Computed values

* monoclinic ZnGaInO₄ [P2/m], Sn_In defect, Ga and Zn ordered in rows, charge +1, on the In site with 6 O at 2.17 to 2.23 Å, atom: O with 1 Zn at 2.02 Å, 1 Sn at 2.08 Å and 2 In at 2.20 to 2.21 Å, 2.1 Å from the defect: PBEsol ΔSCF on r²SCAN geometries (remark: such values missed their lab check) O 1s core-level shift relative to the same site in the perfect crystal 0.65 eV, O 1s XPS chemical shift vs. the mean of all oxygen sites in the defect-free crystal 0.41 eV